Calculated properties

| Compound | Space group | Functional | Average DOS within approximately ±0.2 eV of the Fermi level [states/eV per atom] |
|---|---|---|---|
| hexagonal TiTe2 | P6_3/mmc, #194 | vdW-DF3-opt2 | 0.797 |